First-principles data

formula; symmetry; functional; result
Ba4OP2; Cmce; DFT (r2SCAN); "density 4.66 g/cm³; energy above competing phases -15 meV/atom; cohesive energy 4.23 eV/atom"
Fe2O5V; C2/c; r²SCAN+U; bulk modulus 207 GPa